Calculated properties

CrMnAs2 (Pmn21), +0.5% biaxial strain in the (100) plane by HSEsol (remark: doubtful: it relaxed to a cell whose proportions differ from the given one's by over 8%) → density of states within about 0.2 eV of the Fermi energy 0.241 states/eV per atom, degree of spin polarisation around E_F 76.98 %, largest atomic spin magnetic moment 4.091 μ_B, energy relative to the unstrained structure 0.449 meV per atom, mean in-plane normal stress in the tension-positive convention 0.839 GPa
Ti2MoPt (P4/mmm, tetragonal) by PBEsol → density of states within about 0.2 eV of the Fermi energy 0.710 states/eV per atom, modulus of rigidity (Hill average) 57.24 GPa, isotropic Young's modulus in the Voigt–Reuss–Hill (VRH) scheme 156.9 GPa, C13 135.7 GPa, C33 336.6 GPa, C44 48.42 GPa
Nb4W2Mo3 (P-3m1, trigonal) by rSCAN → density of states within about 0.2 eV of the Fermi energy 0.545 states/eV per atom
TaNbVN3 (P3m1, trigonal), +1.5% biaxial strain parallel to (0001), zero out-of-plane strain by r²SCAN → density of states within about 0.2 eV of the Fermi energy 0.093 states/eV per atom, energy relative to the unstrained structure 11.09 meV per atom, mean in-plane normal stress in the tension-positive convention 11.60 GPa
Ti4Mn3Ru (Pmmm, orthorhombic), -2.4% biaxial strain parallel to (001), zero out-of-plane strain by r²SCAN (remark: doubtful) → density of states within about 0.2 eV of the Fermi energy 0.682 states/eV per atom, degree of spin polarisation around E_F -65.41 %, largest atomic spin magnetic moment 1.251 μ_B
La2Zn5Al3 (P-4m2, tetragonal), under an applied pressure of 3 GPa by r2SCAN+SOC (remark: doubtful) → density of states within about 0.2 eV of the Fermi energy 0.362 states/eV per atom
PtMo2Se2Te4 (P-6m2, hexagonal) by MS-PBEl → density of states within about 0.2 eV of the Fermi energy 0.357 states/eV per atom
Ru3As (Pm-3n), on the lattice of Fe3As by PBEsol → density of states within about 0.2 eV of the Fermi energy 1.150 states/eV per atom
TiCrP (P-62m, hexagonal), +2.4% biaxial strain parallel to (0001), zero out-of-plane strain by HSEsol → density of states within about 0.2 eV of the Fermi energy 0.306 states/eV per atom, energy relative to the unstrained structure 25.34 meV per atom, mean in-plane normal stress in the tension-positive convention 13.07 GPa
Sc3CoCd (P6_3/mmc, hexagonal) by SCAN → density of states within about 0.2 eV of the Fermi energy 1.106 states/eV per atom
TiTaSTe3 (P3m1, trigonal) by LDA → density of states within about 0.2 eV of the Fermi energy 0.666 states/eV per atom
NdIrInGa4 (P4/mmm) by PBEsol → density of states within about 0.2 eV of the Fermi energy 0.928 states/eV per atom, degree of spin polarisation around E_F 65.76 %, largest atomic spin magnetic moment 2.990 μ_B